## Ti4N4SO in Cm, +3.38% shear strain between [001] and [010]
DFT-PBEsol results
electron effective mass: 1.03 m_e

## AlGaO3 in R3c, +1.2% biaxial strain in the (0001) plane
DFT-PBE results
electron effective mass: 0.30 m_e

## Ta3NbO10 in Pm, +2.4% biaxial strain in the (001) plane
DFT (LDA) results
remark: doubtful
electron effective mass: 0.71 m_e

## PbZnSSe in Pmm2
revPBE results
electron effective mass: 0.34 m_e

## ScCuTi2O6 in I-42m
mBJ results
electron effective mass: 1.95 m_e

## CdZnGe4O10 in Amm2, -1.6% biaxial strain in the (001) plane
DFT (LDA) results
electron effective mass: 0.22 m_e

## K4ZnPAs in R3m
DFT (LDA) results
electron effective mass: 0.25 m_e

## K4ZnP2 in C2221, +4.5% biaxial strain in the (001) plane
DFT-PBEsol results
electron effective mass: 0.24 m_e

## rutile (titanium(IV) oxide)
DFT (r2SCAN) results
remark: doubtful
electron effective mass: 0.88 m_e
experimental value: TiO2 (anatase, I41/amd): electron mass = 1 m_e (smallest effective mass, slightly oxygen-deficient)

## Sc2In3AlN6 in Amm2, +3% uniaxial strain along [010]
DFT-PBEsol results
electron effective mass: 0.18 m_e

## BiIn3O6 in R3, +2.4% biaxial strain in the (11-20) plane, other dimensions held
PW91 results
electron effective mass: 1.11 m_e

## CaB2SnO6 in R-3, at 12 GPa
optB88-vdW results
electron effective mass: 0.78 m_e

## BaCaTi2O6 in P4/mmm
DFT-PBEsol results
electron effective mass: 0.55 m_e

## Li4SrSe2F2 in P4/mmm
PBE+D3(BJ) results
electron effective mass: 0.53 m_e

## Na2CuSi2O6 in P21/c
DFT-PBE results
remark: doubtful
electron effective mass: 7.18 m_e

## KSrBr3 in P4/mbm, on the lattice of KSrCl3
DFT-PBE results
electron effective mass: 0.38 m_e

## SnSi4C5 in R3m
GFN1-xTB (tight binding) results
electron effective mass: 0.47 m_e

## cubic caesium lead bromide, -3% uniaxial strain along [110]
DFT (LDA) results
remark: doubtful: the result may have an error that comes from the set-up or the analysis
electron effective mass: 0.19 m_e

## Se in P3221
GLLB-SC results
electron effective mass: 0.48 m_e

## La2O2Se (lanthanum oxyselenide) in P-3m1, +2% uniaxial strain along [0001]
DFT-PBE results
remark: doubtful
electron effective mass: 0.91 m_e

## Zn2GaAl3O8 in Cm, +1.5% biaxial strain in the (001) plane, other dimensions held
PBEsol+D3(BJ) results
electron effective mass: 0.27 m_e

## LaYLu2O6 in P4/mmm
RPBE results
remark: doubtful
electron effective mass: 4.81 m_e

## 2H delafossite copper indium oxide, -0.8% biaxial strain in the (11-20) plane
DFT-PBEsol results
electron effective mass: 0.51 m_e

## α-BeCl2 in Ibam, +2.4% biaxial strain in the (001) plane
r²SCAN+D3(BJ) results
electron effective mass: 0.66 m_e